| formula | space group | system | expt. | functional | remark | result |
|---|---|---|---|---|---|---|
| AlBr3Cl6Hg4Tl2 | P-1 | - | - | HSEsol | - | electronic permittivity 3.62; lowest optical vibration at Γ 9 cm⁻¹; highest vibration at Γ, with the longitudinal shift 534 cm⁻¹ |
| CaN3O3SbTa2 | R3 | - | - | r2SCAN | - | formation energy -1.76 eV/atom |
| Ag2AlBiO12Te2Zn2(2 1 1) surface | I4_1/acd | - | - | r2SCAN | may be polar | surface energy 1.10 J/m2 |
| In2Zr | I4_1/amd | - | - | r2SCAN+rVV10 | - | volume 21.9 Å³/atom |
| LaSSe | P2_1/c | - | - | r2SCAN | - | formation energy -2.10 eV/atom |
| BiInS4Tl2 | R-3m | - | - | r2SCAN | - | density 6.94 g/cm³; energy above competing phases 15 meV/atom; cohesive energy 3.17 eV/atom |
| Al6Ni6O18SrTi | R-3 | - | - | r2SCAN+U | - | shear modulus 118 GPa; Young's modulus 294 GPa |
| AlBi4Cs4Ga | P2_1/m | - | - | DD-r2SCANH with spin-orbit coupling | - | excess of the least direct gap over the band gap by DD-r2SCANH 0.12 eV |
| NSr3 | R-3c | spin-orbit: if heavy | - | r2SCAN | - | resistivity at 300 K of a square wire 8 nm wide in r2SCAN, with any correction for spin-orbit coupling 31.3 μΩ cm |
| ErNiSi2Zn | Cmmm | - | - | r2SCAN | 4f moments left out | net magnetic moment 0.00 μB/atom |
| Al2MgSi2 | P-3m1 | - | - | r2SCAN | - | net magnetic moment 0.00 μB/atom |
| BBeGaO4 | I-4 | - | - | r2SCAN | - | net magnetic moment 0.00 μB/atom |
| As3Cu2PSi2 | P2_1/m | - | - | r2SCAN | - | formation energy -0.01 eV/atom |
| AsHgNaS4 | I-4 | - | - | r2SCAN+rVV10 | - | net magnetic moment 0.00 μB/atom |
| NiO8Pd3 | P-3m1 | - | - | r2SCAN | - | density 6.12 g/cm³; energy above competing phases 34 meV/atom; cohesive energy 3.83 eV/atom |
| GeSiO4 | I-4 | temperature: 300, grain: 20 | - | Boltzmann equation in PET-MAD, on a structure that the potential relaxed and DFT didn't | - | share of the lattice thermal conductivity that is tunnelling between modes at 300 K by the Boltzmann equation in a learned potential 1.21 %; share of the heat-carrying phonons' scattering that is by four-phonon collisions at 300 K by the Boltzmann equation in a learned potential 27.4 %; free path beyond which half of the heat is carried at 300 K by the Boltzmann equation in a learned potential 28.1 nm; lattice thermal conductivity along a at 300 K by the Boltzmann equation in a learned potential 16.14 W/(m K); lattice thermal conductivity along b at 300 K by the Boltzmann equation in a learned potential 16.14 W/(m K); lattice thermal conductivity along c at 300 K by the Boltzmann equation in a learned potential 11.14 W/(m K) |
| CuPt3O4 | Pmna | - | - | r2SCAN+rVV10 | - | formation energy -0.57 eV/atom |
| ScInSe2 | R-3m | temperature: 600, bands: hse06, carriers: holes, doping: 19 | - | strained cells' levels (r2SCAN, without spin-orbit coupling) | - | holes' deformation potential 4.1 eV |
| Ni2Os4Sc3 | C2/m | - | - | r2SCAN, at 300 K with vibrations | - | volume at 300 K with vibrations by r2SCAN 15.65 Å³ per atom |
| scheelite-type AsO4Y | - | - | - | HSE06 | - | calculated band gap 6.14 eV |
| AsGaSZn | R3m | - | - | HSE06 | - | net magnetic moment 0.00 μB/atom |
| Mo3Re2Tc3 | R32 | - | - | linear response in r2SCAN | - | electron-phonon coupling λ 1.25 |
| K2HfSi3O9·H2O | P2_12_12_1 | - | - | r2SCAN, without spin-orbit coupling, over all directions | - | mean electron effective mass 0.53 m_e |
| Na3SnCl7 | Cm | (11-1) surface | - | r2SCAN+rVV10 | - | surface energy 0.17 J/m2 |
| KMgBO3 | P213 | - | - | r2SCAN+rVV10 | - | net magnetic moment 0.00 μB/atom |
| B2Co3Tb | P6/mmm | - | - | r2SCAN+rVV10 | - | bulk modulus 214 GPa |
| CsCuS3Te | P2_13 | - | - | r2SCAN+rVV10 | - | net magnetic moment 0.00 μB/atom |
| Cd3Cu9GeSb3Se13 | R3 | - | - | r2SCAN | - | calculated band gap 0.90 eV |
| Hf3C2Cl2 | R-3m | - | - | r2SCAN | - | density 8.96 g/cm³; energy above competing phases -17 meV/atom; cohesive energy 6.79 eV/atom; states at Fermi level 0.19 per eV per atom |
| CaCuO6Pt2 | Cmmm | - | - | r2SCAN+U | - | largest atomic moment 0.60 μB; magnetisation 0.00 T; lead of parallel spins over the best other order -5 meV per magnetic atom |
| MoO3Pr | Pnma | - | - | r2SCAN+U | - | formation energy -2.88 eV/atom |
| O7Ti4 | P1 | - | O7Ti4 (P-1): formation enthalpy -3389.6 kJ/mol, or -3.1937 eV/atom (298 K) | r2SCAN+U | - | formation energy -3.24 eV/atom |